{"formula": "Cu2ZnSiTe2Se2(01-1)", "sg": "P1", "xc": "r²SCAN", "E_surf [J/m^2]": 0.38}